First-principles data

compound  symmetry  theory  average DOS within approximately ±0.2 eV of the Fermi level [states/eV per atom]
CuIn$_2$SnBi  P3m1  WC  0.539